1. sphene (TiCaSiO5) in C2/c, #15, (100) facet, outermost layer O, subsurface O and CaTiSiO, from the bulk band edges: HSE ionisation energy 8.16 eV
2. InCuTeS (11-1) in Cc, #9, outermost layer Cu, subsurface Te and, on the other side, outermost layer Te, subsurface In: r²SCAN+rVV10 surface energy γ̄ (mean of top and bottom surfaces) 0.55 J/m2, tensile surface stress averaged over both faces and all in-plane directions 0.5 N/m